Relaxed structures from a DFT study of these cases:
- interstitial C in Nb3Al (Pm-3n)
- the rearranged defect that began as C on Al's site in Nb3Al (Pm-3n)
- the rearranged defect that began as C on Nb's site in Nb3Al (Pm-3n)

They can include metastable forms and reference structures, such as a clean host or a free molecule. Learned potentials proposed many of the starting structures, and made any amorphous part.

A periodic cell (Al54CNb162), relaxed in r2SCAN:
217
Lattice="15.5589 0 0 0 15.5589 0 0 0 15.5589" pbc="T T T"
Nb 2.452 1.246 0.042
Nb 2.574 3.862 0.018
Nb 7.753 3.891 0.001
Al 5.163 5.188 0.013
Al 10.363 5.186 0.005
Al 15.555 5.158 0.016
Nb 2.574 6.473 0.016
Nb 7.766 6.48 0.009
Nb 2.574 9.086 0.016
Nb 7.766 9.079 0.009
Al 5.163 10.371 0.013
Al 10.363 10.373 0.005
Al 15.555 10.401 0.016
Nb 2.574 11.697 0.018
Nb 7.753 11.668 0.001
Nb 2.452 14.313 0.042
C 0.798 0 1.128
Nb 0.095 2.372 1.262
Nb 5.23 2.596 1.297
Nb 10.407 2.583 1.295
Nb 0.051 7.779 1.273
Nb 5.222 7.779 1.305
Nb 10.426 7.779 1.301
Nb 5.23 12.963 1.297
Nb 10.407 12.976 1.295
Nb 0.095 13.187 1.262
Nb 14.361 0 2.469
Nb 4.014 0 2.585
Nb 6.486 0 2.635
Nb 9.083 0 2.552
Nb 11.671 0 2.558
Al 2.64 2.612 2.645
Al 7.79 2.599 2.593
Al 13.007 2.561 2.559
Nb 1.297 5.18 2.626
Nb 3.888 5.187 2.573
Nb 6.481 5.183 2.634
Nb 9.083 5.196 2.563
Nb 11.698 5.171 2.625
Nb 14.287 5.169 2.56
Al 2.59 7.779 2.605
Al 7.78 7.779 2.598
Al 12.98 7.779 2.583
Nb 1.297 10.378 2.626
Nb 3.888 10.372 2.573
Nb 6.481 10.376 2.634
Nb 9.083 10.363 2.563
Nb 11.698 10.388 2.625
Nb 14.287 10.39 2.56
Al 2.64 12.947 2.645
Al 7.79 12.96 2.593
Al 13.007 12.998 2.559
Nb 1.519 0 2.975
Nb 0.013 2.594 3.894
Nb 5.199 2.604 3.917
Nb 10.354 2.605 3.869
Nb 5.144 7.779 3.898
Nb 10.346 7.779 3.876
Nb 15.522 7.779 3.89
Nb 0.013 12.965 3.894
Nb 5.199 12.955 3.917
Nb 10.354 12.954 3.869
Al 10.396 0 5.144
Nb 12.99 1.277 5.141
Nb 12.99 14.282 5.141
Al 5.245 0 5.226
Nb 7.815 1.307 5.19
Nb 2.62 3.896 5.23
Nb 7.801 3.896 5.184
Nb 12.998 3.873 5.155
Al 0.021 5.185 5.192
Al 5.205 5.192 5.2
Al 10.399 5.185 5.178
Nb 2.609 6.482 5.195
Nb 7.801 6.484 5.185
Nb 12.99 6.48 5.171
Nb 2.609 9.077 5.195
Nb 7.801 9.075 5.185
Nb 12.99 9.079 5.171
Al 0.021 10.374 5.192
Al 5.205 10.367 5.2
Al 10.399 10.374 5.178
Nb 2.62 11.663 5.23
Nb 7.801 11.663 5.184
Nb 12.998 11.686 5.155
Nb 7.815 14.252 5.19
Al 0.001 0 5.265
Nb 2.671 1.32 5.296
Nb 2.671 14.239 5.296
Nb 0.054 2.589 6.494
Nb 5.231 2.61 6.511
Nb 10.417 2.578 6.458
Nb 0.051 7.779 6.486
Nb 5.238 7.779 6.495
Nb 10.421 7.779 6.472
Nb 5.231 12.949 6.511
Nb 0.054 12.97 6.494
Nb 10.417 12.981 6.458
Nb 9.077 0 7.7
Nb 14.261 0 7.739
Al 12.971 2.594 7.743
Nb 9.091 5.195 7.726
Nb 14.265 5.193 7.733
Nb 9.091 10.364 7.726
Nb 14.265 10.366 7.733
Al 12.971 12.965 7.743
Nb 1.332 0 7.84
Nb 3.9 0 7.776
Nb 6.509 0 7.849
Nb 11.662 0 7.773
Al 2.598 2.61 7.825
Al 7.792 2.598 7.779
Nb 1.297 5.198 7.836
Nb 3.901 5.204 7.755
Nb 6.492 5.185 7.839
Nb 11.672 5.186 7.821
Al 2.596 7.779 7.789
Al 7.786 7.779 7.781
Al 12.967 7.779 7.766
Nb 1.297 10.361 7.836
Nb 3.901 10.355 7.755
Nb 6.492 10.374 7.839
Nb 11.672 10.373 7.821
Al 2.598 12.949 7.825
Al 7.792 12.961 7.779
Nb 5.163 2.598 9.096
Nb 10.342 2.614 9.062
Nb 15.51 2.619 9.066
Nb 5.146 7.779 9.082
Nb 10.335 7.779 9.064
Nb 15.509 7.779 9.069
Nb 10.342 12.945 9.062
Nb 15.51 12.94 9.066
Nb 5.163 12.961 9.096
Al 10.348 0 10.33
Al 15.549 0 10.301
Nb 12.931 1.296 10.313
Nb 12.954 3.91 10.344
Nb 12.954 11.649 10.344
Nb 12.931 14.263 10.313
Al 5.179 0 10.397
Nb 2.594 1.297 10.395
Nb 7.764 1.299 10.371
Nb 2.59 3.918 10.389
Nb 7.778 3.897 10.375
Al 5.186 5.191 10.389
Al 10.367 5.192 10.369
Al 15.552 5.196 10.381
Nb 2.592 6.487 10.388
Nb 7.778 6.49 10.377
Nb 12.959 6.489 10.365
Nb 2.592 9.072 10.388
Nb 7.778 9.069 10.377
Nb 12.959 9.07 10.365
Al 5.186 10.368 10.389
Al 10.367 10.367 10.369
Al 15.552 10.363 10.381
Nb 2.59 11.641 10.389
Nb 7.778 11.662 10.375
Nb 2.594 14.262 10.395
Nb 7.764 14.26 10.371
Nb 0.019 2.576 11.648
Nb 10.37 2.583 11.635
Nb 0.019 12.983 11.648
Nb 10.37 12.976 11.635
Nb 5.202 2.599 11.682
Nb 0.043 7.779 11.692
Nb 5.232 7.779 11.69
Nb 10.401 7.779 11.673
Nb 5.202 12.96 11.682
Nb 14.164 0 12.724
Nb 1.3 0 12.853
Nb 3.858 0 12.938
Nb 9.058 0 12.892
Al 12.919 2.599 12.922
Nb 3.879 5.177 12.939
Nb 9.072 5.185 12.919
Nb 14.247 5.187 12.928
Nb 3.879 10.382 12.939
Nb 9.072 10.374 12.919
Nb 14.247 10.371 12.928
Al 12.919 12.96 12.922
Nb 6.448 0 13.015
Nb 11.6 0 12.973
Al 2.565 2.591 12.988
Al 7.752 2.594 12.964
Nb 1.286 5.194 13.026
Nb 6.468 5.194 13.025
Nb 11.642 5.195 13.015
Al 2.592 7.779 12.986
Al 7.777 7.779 12.977
Al 12.953 7.779 12.966
Nb 1.286 10.365 13.026
Nb 6.468 10.365 13.025
Nb 11.642 10.364 13.015
Al 2.565 12.968 12.988
Al 7.752 12.965 12.964
Nb 15.467 2.662 14.187
Nb 15.467 12.897 14.187
Nb 5.126 2.603 14.274
Nb 10.306 2.614 14.255
Nb 5.139 7.779 14.277
Nb 10.327 7.779 14.271
Nb 15.501 7.779 14.264
Nb 10.306 12.945 14.255
Nb 5.126 12.956 14.274
Al 15.26 0 15.123
Al 10.301 0 15.532
Nb 12.839 1.309 15.512
Nb 12.959 3.876 15.541
Nb 12.959 11.683 15.541
Nb 12.839 14.25 15.512
Al 5.15 0 15.551
Nb 7.752 1.305 15.556
Nb 12.961 6.469 15.551
Nb 12.961 9.09 15.551
Nb 7.752 14.254 15.556

A periodic cell (Al54CNb162), relaxed in r2SCAN:
217
Lattice="15.5589 0 0 0 15.5589 0 0 0 15.5589" pbc="T T T"
Al 10.385 0.011 -0.001
Nb 2.596 3.846 0.037
Nb 7.809 3.887 0.029
Nb 13.002 3.864 0.041
Al 15.554 5.143 0.007
Al 10.378 5.187 0.01
Nb 2.645 9.06 0.018
Nb 7.837 9.067 0.028
Nb 12.999 9.076 0.033
Al 10.388 10.38 0.001
Nb 7.84 14.252 0.01
Nb 13.006 14.288 0.036
Nb 0.001 2.5 1.347
Nb 5.187 2.538 1.263
Nb 10.348 2.564 1.305
Nb 0.005 7.727 1.293
Nb 5.199 7.723 1.287
Nb 10.383 7.748 1.297
Nb 5.237 12.922 1.263
Nb 10.371 12.946 1.293
Nb 15.513 12.896 1.281
Nb 1.44 15.255 2.349
Nb 14.247 5.256 2.547
Nb 9.074 0.042 2.591
Nb 14.313 0.093 2.594
Al 2.531 2.556 2.558
Al 7.732 2.593 2.591
Al 12.895 2.612 2.604
Nb 3.871 5.177 2.562
Nb 6.453 5.166 2.612
Nb 9.059 5.206 2.566
Nb 11.641 5.19 2.643
Al 2.594 7.748 2.588
Al 7.774 7.776 2.592
Al 12.959 7.81 2.599
Nb 1.294 10.295 2.586
Nb 3.919 10.336 2.594
Nb 6.492 10.343 2.582
Nb 9.083 10.395 2.596
Nb 11.67 10.364 2.587
Nb 14.259 10.425 2.598
Al 2.674 12.823 2.565
Al 7.806 12.962 2.584
Al 12.973 13.009 2.588
Nb 3.983 15.546 2.561
Nb 6.475 15.503 2.561
Nb 11.66 15.548 2.59
Nb 1.251 5.184 2.656
C 0.748 1.297 3.341
Nb 0.062 12.968 3.844
Nb 5.085 2.621 3.87
Nb 10.299 2.647 3.901
Nb 5.171 7.792 3.886
Nb 10.347 7.833 3.891
Nb 15.552 7.857 3.887
Nb 5.243 12.961 3.885
Nb 10.396 13.02 3.884
Nb 15.315 2.897 4.033
Al 15.523 0.037 5.124
Nb 2.467 1.297 5.06
Nb 12.93 11.695 5.144
Al 10.347 0.014 5.181
Nb 7.715 1.301 5.157
Nb 12.89 1.337 5.185
Nb 2.572 3.91 5.224
Nb 7.754 3.887 5.221
Al 5.151 5.176 5.181
Al 10.309 5.212 5.194
Nb 2.566 6.496 5.174
Nb 7.714 6.488 5.154
Nb 12.902 6.524 5.153
Nb 2.611 9.076 5.204
Nb 7.814 9.073 5.223
Nb 12.984 9.092 5.238
Al 5.191 10.356 5.185
Al 10.371 10.39 5.185
Al 15.554 10.404 5.188
Nb 2.581 11.656 5.159
Nb 7.744 11.672 5.153
Nb 2.631 14.242 5.165
Nb 7.802 14.263 5.213
Nb 13.003 14.306 5.189
Al 5.156 15.55 5.167
Nb 12.868 3.942 5.31
Al 15.531 5.329 5.268
Nb 5.171 2.55 6.457
Nb 10.346 2.565 6.486
Nb 5.2 7.741 6.489
Nb 0.001 7.816 6.513
Nb 10.379 7.767 6.489
Nb 5.176 12.934 6.468
Nb 10.361 12.95 6.472
Nb 15.528 12.975 6.464
Nb 15.527 2.606 6.576
Al 2.574 2.602 7.749
Al 2.588 12.977 7.744
Nb 1.277 15.531 7.679
Nb 6.467 15.524 7.732
Nb 3.864 0.043 7.764
Nb 9.057 0.046 7.793
Nb 14.229 0.055 7.78
Al 7.743 2.598 7.777
Al 12.918 2.614 7.822
Nb 1.292 5.191 7.836
Nb 3.875 5.218 7.769
Nb 6.468 5.169 7.784
Nb 9.047 5.213 7.79
Nb 11.635 5.191 7.793
Nb 14.228 5.23 7.83
Al 2.592 7.796 7.784
Al 7.777 7.784 7.784
Al 12.957 7.802 7.797
Nb 6.486 10.344 7.764
Nb 1.292 10.36 7.764
Nb 3.896 10.411 7.793
Nb 9.077 10.41 7.794
Nb 11.663 10.362 7.764
Nb 14.253 10.429 7.792
Al 7.779 12.97 7.773
Al 12.961 12.986 7.765
Nb 11.652 15.531 7.754
Nb 0.019 12.986 9.046
Nb 5.139 2.628 9.06
Nb 10.318 2.642 9.091
Nb 15.527 2.649 9.068
Nb 5.171 7.808 9.079
Nb 10.354 7.822 9.088
Nb 15.548 7.809 9.085
Nb 5.191 12.983 9.061
Nb 10.384 13.006 9.073
Al 15.557 0 10.325
Nb 2.563 1.292 10.308
Nb 7.736 1.297 10.329
Nb 2.56 6.48 10.338
Nb 7.74 6.484 10.34
Nb 12.929 6.491 10.347
Nb 2.561 11.664 10.307
Nb 7.747 11.668 10.333
Nb 12.929 11.678 10.334
Nb 2.628 14.265 10.348
Al 5.184 15.554 10.337
Al 10.367 0.004 10.369
Nb 12.925 1.294 10.354
Nb 2.62 3.889 10.395
Nb 7.803 3.89 10.409
Nb 12.976 3.9 10.433
Al 5.18 5.182 10.373
Al 10.363 5.194 10.386
Al 15.55 5.19 10.399
Nb 2.63 9.079 10.407
Nb 7.82 9.076 10.413
Nb 12.994 9.085 10.43
Al -0.001 10.377 10.367
Al 5.191 10.368 10.37
Al 10.375 10.38 10.375
Nb 7.816 14.262 10.396
Nb 12.995 14.265 10.402
Nb 5.197 12.939 11.641
Nb 5.199 2.547 11.651
Nb 10.383 2.557 11.669
Nb 15.557 2.551 11.667
Nb 5.201 7.742 11.67
Nb 0.003 7.757 11.676
Nb 10.387 7.752 11.678
Nb 10.371 12.939 11.665
Nb 15.532 12.946 11.652
Nb 3.893 0.028 12.94
Nb 14.271 0.029 12.942
Al 2.588 2.579 12.94
Nb 1.298 10.319 12.94
Nb 6.495 10.331 12.947
Al 2.601 12.94 12.902
Nb 1.308 15.505 12.892
Nb 6.498 15.51 12.911
Nb 11.671 15.517 12.947
Nb 9.075 0.036 12.977
Al 7.776 2.589 12.96
Al 12.965 2.582 12.978
Nb 1.291 5.133 12.989
Nb 6.48 5.146 12.978
Nb 11.67 5.145 12.99
Nb 3.879 5.202 12.954
Nb 9.072 5.213 12.964
Nb 14.259 5.206 12.964
Al 2.592 7.762 12.964
Al 7.782 7.772 12.968
Al 12.967 7.772 12.981
Nb 11.678 10.338 12.958
Nb 3.896 10.385 12.972
Nb 9.085 10.401 12.98
Nb 14.263 10.404 12.976
Al 7.793 12.958 12.957
Al 12.976 12.965 12.971
Nb 5.161 2.621 14.246
Nb 0.05 12.962 14.234
Nb 5.2 12.961 14.228
Nb 10.354 2.636 14.264
Nb 15.556 2.604 14.253
Nb 5.171 7.79 14.257
Nb 10.364 7.814 14.271
Nb 15.553 7.788 14.263
Nb 10.397 13.007 14.263
Nb 2.591 1.256 15.483
Nb 7.761 1.299 15.518
Nb 2.55 6.457 15.523
Nb 7.74 6.474 15.523
Nb 12.948 6.476 15.541
Nb 2.559 11.628 15.496
Nb 7.754 11.661 15.522
Nb 12.948 11.676 15.541
Nb 2.717 14.21 15.461
Al 0.011 15.54 15.489
Al 5.229 15.538 15.511
Nb 12.958 1.297 15.551
Al 5.172 5.166 15.554
Al 0.006 10.342 15.552
Al 5.204 10.35 15.55

A periodic cell (Al53CNb162), relaxed in r2SCAN:
216
Lattice="15.5589 0 0 0 15.5589 0 0 0 15.5589" pbc="T T T"
Al 5.284 0 0.017
Al 10.416 0 0.025
Nb 13.125 1.244 0.018
Nb 7.81 1.297 0.014
Nb 7.804 3.891 0.013
Al 10.393 5.185 0
Nb 12.976 6.497 0.001
Nb 12.976 9.062 0.001
Al 10.393 10.374 0
Nb 7.804 11.668 0.013
Nb 7.81 14.262 0.014
Nb 13.125 14.315 0.018
Nb 0.548 0 0.875
Nb 5.176 2.588 1.321
Nb 10.364 2.587 1.298
Nb 5.17 7.779 1.292
Nb 10.346 7.779 1.297
Nb 15.543 7.779 1.321
Nb 5.176 12.97 1.321
Nb 10.364 12.972 1.298
Nb 15.525 2.781 1.359
Nb 15.525 12.778 1.359
Nb 3.765 0 2.592
Nb 6.447 0 2.604
Nb 9.086 0 2.597
Nb 11.714 0 2.581
Al 2.608 2.632 2.572
Al 7.789 2.586 2.6
Al 12.957 2.595 2.597
Nb 1.32 5.221 2.558
Nb 3.913 5.217 2.624
Nb 6.489 5.177 2.558
Nb 9.094 5.179 2.627
Nb 11.674 5.197 2.558
Nb 14.267 5.177 2.627
Al 2.618 7.779 2.592
Al 7.792 7.779 2.593
Al 12.978 7.779 2.593
Nb 1.32 10.338 2.558
Nb 3.913 10.342 2.624
Nb 6.489 10.382 2.558
Nb 9.094 10.38 2.627
Nb 11.674 10.362 2.558
Nb 14.267 10.382 2.627
Al 2.608 12.927 2.572
Al 7.789 12.973 2.6
Al 12.957 12.964 2.597
Nb 14.31 0 2.749
Nb 0.043 2.541 3.883
Nb 5.189 2.557 3.868
Nb 10.397 2.596 3.888
Nb 0.059 7.779 3.887
Nb 5.244 7.779 3.893
Nb 10.417 7.779 3.891
Nb 0.043 13.018 3.883
Nb 5.189 13.002 3.868
Nb 10.397 12.963 3.888
Al 5.169 0 5.172
Al 10.355 0 5.176
Nb 2.582 1.28 5.232
Nb 7.764 1.291 5.186
Nb 12.945 1.284 5.192
Nb 2.604 3.862 5.184
Nb 7.777 3.886 5.184
Nb 12.98 3.896 5.185
Al 0.01 5.18 5.174
Al 5.19 5.176 5.184
Al 10.376 5.185 5.187
Nb 2.602 6.476 5.188
Nb 7.782 6.478 5.19
Nb 12.968 6.485 5.189
Nb 2.602 9.083 5.188
Nb 7.782 9.08 5.19
Nb 12.968 9.074 5.189
Al 0.01 10.379 5.174
Al 5.19 10.383 5.184
Al 10.376 10.374 5.187
Nb 2.604 11.697 5.184
Nb 7.777 11.673 5.184
Nb 12.98 11.663 5.185
Nb 2.582 14.279 5.232
Nb 7.764 14.268 5.186
Nb 12.945 14.275 5.192
Al 15.516 0 5.322
Nb 5.133 2.586 6.474
Nb 10.329 2.596 6.482
Nb 15.508 2.62 6.481
Nb 5.148 7.779 6.482
Nb 10.341 7.779 6.487
Nb 15.535 7.779 6.484
Nb 15.508 12.939 6.481
Nb 5.133 12.973 6.474
Nb 10.329 12.963 6.482
Nb 11.659 0 7.748
Nb 1.3 5.183 7.733
Nb 6.471 5.202 7.744
Nb 11.667 5.206 7.741
Nb 1.3 10.376 7.733
Nb 6.471 10.357 7.744
Nb 11.667 10.353 7.741
Nb 1.265 0 7.83
Nb 3.885 0 7.767
Nb 6.471 0 7.78
Nb 9.049 0 7.79
Nb 14.223 0 7.836
Al 2.578 2.585 7.793
Al 7.757 2.594 7.779
Al 12.949 2.603 7.771
Nb 3.886 5.167 7.804
Nb 9.069 5.171 7.812
Nb 14.266 5.182 7.796
Al 2.601 7.779 7.778
Al 7.787 7.779 7.78
Al 12.976 7.779 7.781
Nb 3.886 10.392 7.804
Nb 9.069 10.388 7.812
Nb 14.266 10.377 7.796
Al 2.578 12.974 7.793
Al 7.757 12.965 7.779
Al 12.949 12.956 7.771
Nb 0.004 2.573 9.084
Nb 5.194 2.586 9.094
Nb 10.38 2.595 9.068
Nb 0.05 7.779 9.071
Nb 5.233 7.779 9.073
Nb 10.418 7.779 9.077
Nb 0.004 12.986 9.084
Nb 5.194 12.973 9.094
Nb 10.38 12.964 9.068
Nb 12.943 1.313 10.347
Nb 12.943 14.246 10.347
Al 0.004 0 10.374
Al 5.173 0 10.372
Al 10.355 0 10.373
Nb 2.573 1.279 10.389
Nb 7.77 1.301 10.374
Nb 2.576 3.872 10.385
Nb 7.764 3.892 10.375
Nb 12.956 3.891 10.363
Al 5.173 5.187 10.371
Al 10.366 5.188 10.372
Al 15.555 5.18 10.363
Nb 2.584 6.481 10.371
Nb 7.773 6.483 10.375
Nb 12.967 6.477 10.373
Nb 2.584 9.078 10.371
Nb 7.773 9.076 10.375
Nb 12.967 9.082 10.373
Al 5.173 10.372 10.371
Al 10.366 10.371 10.372
Al 15.555 10.379 10.363
Nb 2.576 11.687 10.385
Nb 7.764 11.666 10.375
Nb 12.956 11.668 10.363
Nb 2.573 14.28 10.389
Nb 7.77 14.258 10.374
Nb 5.162 2.595 11.663
Nb 10.329 2.606 11.67
Nb 15.512 2.598 11.686
Nb 5.146 7.779 11.672
Nb 10.346 7.779 11.669
Nb 15.531 7.779 11.661
Nb 5.162 12.964 11.663
Nb 10.329 12.953 11.67
Nb 15.512 12.961 11.686
Nb 14.157 0 12.782
Nb 6.499 0 12.939
Nb 1.281 5.184 12.93
Nb 6.482 5.2 12.924
Nb 11.681 5.188 12.923
Nb 1.281 10.374 12.93
Nb 6.482 10.359 12.924
Nb 11.681 10.371 12.923
Nb 3.914 0 12.996
Nb 9.083 0 12.995
Nb 11.624 0 12.992
Al 2.562 2.583 12.953
Al 7.776 2.597 12.975
Al 12.948 2.597 12.962
Nb 3.881 5.176 12.998
Nb 9.083 5.177 13.012
Nb 14.272 5.168 13.004
Al 2.595 7.779 12.961
Al 7.791 7.779 12.964
Al 12.983 7.779 12.961
Nb 3.881 10.383 12.998
Nb 9.083 10.382 13.012
Nb 14.272 10.391 13.004
Al 2.562 12.976 12.953
Al 7.776 12.962 12.975
Al 12.948 12.962 12.962
Nb 1.245 0 13.126
Nb 5.197 2.586 14.268
Nb 10.403 2.583 14.284
Nb 0.048 7.779 14.268
Nb 5.23 7.779 14.253
Nb 10.428 7.779 14.255
Nb 5.197 12.973 14.268
Nb 10.403 12.976 14.284
Nb 15.544 2.412 14.37
Nb 15.544 13.147 14.37
C 14.973 0 14.691
Nb 2.808 1.347 15.489
Nb 2.568 3.913 15.547
Al -0.001 5.216 15.539
Al -0.001 10.343 15.539
Nb 2.568 11.646 15.547
Nb 2.808 14.212 15.489
Nb 12.982 3.873 15.557
Al 5.202 5.182 15.554
Nb 2.616 6.472 15.557
Nb 7.799 6.483 15.556
Nb 2.616 9.087 15.557
Nb 7.799 9.076 15.556
Al 5.202 10.377 15.554
Nb 12.982 11.686 15.557

A periodic cell (Al54CNb161), relaxed in r2SCAN:
216
Lattice="15.5589 0 0 0 15.5589 0 0 0 15.5589" pbc="T T T"
Nb 7.728 1.264 0.038
Nb 12.984 1.256 0.013
Al 5.213 5.205 0.005
Al 10.391 5.171 0.007
Nb 2.571 6.506 0.016
Nb 7.772 6.488 0.019
Nb 12.946 6.483 0.006
Al 5.182 10.402 0.003
Al 10.369 10.383 0.004
Nb 2.546 11.702 0.016
Nb 7.737 11.693 0.028
Nb 12.931 11.689 0.006
Nb 7.797 14.291 0.009
Al 10.385 15.556 0.029
Al 5.115 0.022 0.056
Nb 2.358 1.269 0.261
Nb 15.537 12.939 1.235
Nb 0.11 2.648 1.3
Nb 5.183 2.588 1.321
Nb 10.435 2.553 1.334
Nb -0.001 7.792 1.287
Nb 5.21 7.82 1.3
Nb 10.39 7.778 1.296
Nb 5.128 13.006 1.336
Nb 10.391 12.997 1.332
Nb 6.432 0.01 2.593
Nb 9.106 0.027 2.593
Nb 3.537 0.142 2.593
C 1.527 1.248 2.593
Al 7.802 2.592 2.593
Al 13.058 2.556 2.593
Al 2.691 2.903 2.593
Nb 6.517 5.163 2.593
Nb 9.084 5.22 2.593
Nb 11.711 5.161 2.593
Nb 14.28 5.189 2.593
Nb 1.291 5.294 2.593
Nb 3.934 5.354 2.593
Al 7.8 7.807 2.593
Al 12.983 7.774 2.593
Al 2.598 7.855 2.593
Nb 11.678 10.333 2.593
Nb 1.277 10.38 2.593
Nb 3.872 10.427 2.593
Nb 6.484 10.382 2.593
Nb 14.263 10.421 2.593
Nb 9.079 10.454 2.593
Al 2.535 12.99 2.593
Al 7.759 13.01 2.593
Al 12.994 12.966 2.593
Nb 15.29 15.548 2.593
Nb 11.83 15.552 2.593
Nb 0.11 2.648 3.886
Nb 5.183 2.588 3.865
Nb 10.435 2.553 3.852
Nb -0.001 7.792 3.899
Nb 5.21 7.82 3.886
Nb 10.39 7.778 3.89
Nb 5.128 13.006 3.851
Nb 10.391 12.997 3.854
Nb 15.537 12.939 3.951
Nb 2.358 1.269 4.925
Al 5.115 0.022 5.13
Nb 7.728 1.264 5.148
Nb 12.984 1.256 5.173
Nb 13.019 3.849 5.189
Nb 2.657 3.942 5.241
Nb 7.823 3.879 5.194
Al 0.013 5.197 5.195
Al 5.213 5.205 5.181
Al 10.391 5.171 5.179
Nb 2.571 6.506 5.171
Nb 7.772 6.488 5.168
Nb 12.946 6.483 5.18
Nb 2.633 9.088 5.213
Nb 7.812 9.092 5.198
Nb 12.987 9.068 5.196
Al 5.182 10.402 5.183
Al 10.369 10.383 5.182
Al 15.553 10.361 5.194
Nb 2.546 11.702 5.17
Nb 7.737 11.693 5.159
Nb 12.931 11.689 5.18
Nb 7.797 14.291 5.177
Nb 13.015 14.277 5.206
Al 10.385 15.556 5.158
Nb 2.573 14.263 5.277
Al 15.506 15.508 5.382
Nb 5.194 2.592 6.446
Nb 0.007 2.599 6.497
Nb 10.386 2.575 6.462
Nb 0 7.779 6.502
Nb 5.192 7.796 6.485
Nb 10.375 7.774 6.472
Nb 15.541 12.902 6.535
Nb 5.158 12.997 6.458
Nb 10.355 12.978 6.47
Nb 3.869 0.018 7.748
Nb 11.652 15.52 7.744
Nb 9.071 0.021 7.771
Al 2.599 2.576 7.75
Al 7.781 2.576 7.769
Al 12.966 2.576 7.775
Nb 1.306 5.129 7.778
Nb 6.496 5.123 7.773
Nb 11.672 5.121 7.777
Nb 3.904 5.218 7.775
Nb 9.078 5.215 7.769
Nb 14.253 5.206 7.775
Al 2.598 7.769 7.786
Al 7.782 7.771 7.777
Al 12.96 7.764 7.779
Nb 1.304 10.319 7.784
Nb 6.483 10.323 7.773
Nb 11.654 10.32 7.777
Nb 3.896 10.409 7.781
Nb 9.066 10.419 7.776
Nb 14.24 10.399 7.785
Al 2.586 12.946 7.8
Al 7.759 12.967 7.77
Al 12.936 12.955 7.784
Nb 1.311 15.517 7.841
Nb 6.453 15.518 7.76
Nb 14.247 0.013 7.867
Nb 0.009 2.586 9.072
Nb 5.186 2.597 9.059
Nb 10.37 2.58 9.069
Nb 5.193 7.778 9.077
Nb 10.367 7.769 9.079
Nb 15.556 7.764 9.074
Nb 5.178 12.974 9.081
Nb 10.345 12.961 9.08
Nb 15.541 12.959 9.082
Al 5.177 0.006 10.373
Nb 2.556 1.322 10.373
Nb 7.725 1.294 10.373
Nb 12.916 1.285 10.373
Nb 2.648 3.891 10.373
Nb 7.817 3.869 10.373
Nb 13.003 3.878 10.373
Al 5.198 5.179 10.373
Al 10.369 5.171 10.373
Al 15.556 5.174 10.373
Nb 2.552 6.46 10.373
Nb 7.751 6.476 10.373
Nb 12.915 6.466 10.373
Nb 2.641 9.075 10.373
Nb 7.811 9.067 10.373
Nb 12.999 9.066 10.373
Al 5.188 10.373 10.373
Al 10.36 10.363 10.373
Al 15.553 10.356 10.373
Nb 2.551 11.648 10.373
Nb 12.913 11.65 10.373
Nb 7.735 11.673 10.373
Nb 2.646 14.265 10.373
Nb 7.802 14.266 10.373
Nb 12.984 14.259 10.373
Al 0.006 15.551 10.373
Al 10.362 15.551 10.373
Nb 0.009 2.586 11.673
Nb 5.186 2.597 11.686
Nb 10.37 2.58 11.677
Nb 5.193 7.778 11.668
Nb 10.367 7.769 11.666
Nb 15.556 7.764 11.672
Nb 5.178 12.974 11.664
Nb 10.345 12.961 11.665
Nb 15.541 12.959 11.663
Nb 14.247 0.013 12.878
Al 2.586 12.946 12.945
Nb 1.311 15.517 12.904
Nb 3.869 0.018 12.997
Nb 9.071 0.021 12.974
Al 2.599 2.576 12.995
Al 7.781 2.576 12.977
Al 12.966 2.576 12.971
Nb 1.306 5.129 12.967
Nb 6.496 5.123 12.973
Nb 11.672 5.121 12.968
Nb 3.904 5.218 12.97
Nb 9.078 5.215 12.976
Nb 14.253 5.206 12.97
Al 2.598 7.769 12.959
Al 7.782 7.771 12.968
Al 12.96 7.764 12.966
Nb 1.304 10.319 12.961
Nb 6.483 10.323 12.972
Nb 11.654 10.32 12.968
Nb 3.896 10.409 12.964
Nb 9.066 10.419 12.969
Nb 14.24 10.399 12.96
Al 7.759 12.967 12.976
Al 12.936 12.955 12.961
Nb 6.453 15.518 12.985
Nb 11.652 15.52 13.002
Nb 0.007 2.599 14.248
Nb 0 7.779 14.243
Nb 15.541 12.902 14.21
Nb 5.194 2.592 14.299
Nb 10.386 2.575 14.284
Nb 5.192 7.796 14.26
Nb 10.375 7.774 14.273
Nb 5.158 12.997 14.287
Nb 10.355 12.978 14.275
Al 15.506 15.508 15.363
Nb 2.657 3.942 15.505
Nb 2.633 9.088 15.533
Nb 7.812 9.092 15.548
Nb 12.987 9.068 15.549
Nb 2.573 14.263 15.468
Nb 13.015 14.277 15.539
Nb 13.019 3.849 15.556
Nb 7.823 3.879 15.551
Al 0.013 5.197 15.551
Al 15.553 10.361 15.552
